DFT results

- isolated neutral F–Mg atom pair, lowest electronic state found, head-on collision, by centre-of-mass energy: scalar-relativistic Hartree-Fock (remark: not checked against measurements) distance of closest approach (at 1000 eV) 0.3156 Å, distance of closest approach (at 3000 eV) 0.184 Å
- an isolated pair of neutral K and Ni atoms, lowest electronic state found, head-on collision, by centre-of-mass energy: scalar-relativistic CCSD(T) (remark: not checked against measurements) distance of closest approach (at 10 eV) 1.382 Å, distance of closest approach (at 30 eV) 1.163 Å, distance of closest approach (at 100 eV) 0.905 Å, distance of closest approach (at 300 eV) 0.696 Å, distance of closest approach (at 1000 eV) 0.502 Å, distance of closest approach (at 3000 eV) 0.3348 Å
- isolated neutral Na–Mo atom pair, lowest electronic state found, head-on collision, by centre-of-mass energy: scalar-relativistic PBE0 (remark: not checked against measurements) distance of closest approach (at 1000 eV) 0.4888 Å, distance of closest approach (at 3000 eV) 0.3198 Å
- isolated neutral H–Ti atom pair, lowest electronic state found, head-on collision, by centre-of-mass energy: scalar-relativistic CCSD(T) (remark: not checked against measurements) distance of closest approach (at 1000 eV) 0.1412 Å, distance of closest approach (at 3000 eV) 0.0678 Å
- isolated neutral Ne–Pd atom pair, lowest electronic state found, head-on collision, by centre-of-mass energy: scalar-relativistic MP2 (remark: not checked against measurements) distance of closest approach (at 1000 eV) 0.4847 Å, distance of closest approach (at 3000 eV) 0.3178 Å
- isolated neutral Na–Ta atom pair, lowest electronic state found, head-on collision, by centre-of-mass energy: scalar-relativistic Hartree-Fock (remark: not checked against measurements; lacks spin-orbit coupling, which matters here) distance of closest approach (at 1 eV) 2.384 Å, distance of closest approach (at 3 eV) 2.016 Å, distance of closest approach (at 10 eV) 1.591 Å, distance of closest approach (at 30 eV) 1.293 Å, distance of closest approach (at 100 eV) 0.991 Å
- isolated neutral He–N atom pair, lowest electronic state found, head-on collision, by centre-of-mass energy: scalar-relativistic ωB97M-V (remark: not checked against measurements) distance of closest approach (at 1 eV) 1.641 Å, distance of closest approach (at 3 eV) 1.324 Å, distance of closest approach (at 10 eV) 0.738 Å, distance of closest approach (at 30 eV) 0.547 Å, distance of closest approach (at 100 eV) 0.3746 Å, distance of closest approach (at 300 eV) 0.2348 Å
- isolated neutral Cd–Lu atom pair, lowest electronic state found, head-on collision, by centre-of-mass energy: scalar-relativistic MP2 (remark: not checked against measurements) distance of closest approach (at 1 eV) 2.379 Å, distance of closest approach (at 3 eV) 2.133 Å, distance of closest approach (at 10 eV) 1.802 Å, distance of closest approach (at 30 eV) 1.503 Å, distance of closest approach (at 100 eV) 1.204 Å